| Compound | System | Theory | Remark | Result |
|---|---|---|---|---|
| free-standing HfO2 slab (parent phase: polar orthorhombic Pca21, orientation: (001), cation layers: 6) | polar axis ∥ c, H2O coverage of 4 per 26 Å² cell on each face, face signs from as-cut P | r2SCAN+rVV10 | not checked against measurements; the film left that phase as it relaxed, and what it became depends on the search | mean bond length of O bound to 3 cations (at the polarization's positive face) 2.07 Å; mean Bader charge of O bound to 3 cations (at the polarization's positive face) -1.29 e; mean bond length of OH bound to 2 cations (at the polarization's positive face) 2.17 Å; mean Bader charge of OH bound to 2 cations (at the polarization's positive face) -0.69 e; mean Bader charge of H2O bound to no cations (at the polarization's positive face) -0.01 e |
| free-standing ZrO2 slab (parent phase: polar orthorhombic Pca21, orientation: (101), cation layers: 8) | P ∥ c, 4 H2O(ads) per face, 37 Å² cell | r2SCAN+rVV10 | not checked against measurements; it may have no barrier to the lower form; only metastable | mean bond length of O bound to 3 cations (at the polarization's positive face) 2.09 Å; mean Bader charge of O bound to 3 cations (at the polarization's positive face) -1.33 e; mean bond length of OH bound to 1 cation (at the polarization's positive face) 2.10 Å; mean Bader charge of OH bound to 1 cation (at the polarization's positive face) -0.70 e; mean bond length of OH bound to 2 cations (at the polarization's positive face) 2.16 Å; mean Bader charge of OH bound to 2 cations (at the polarization's positive face) -0.69 e |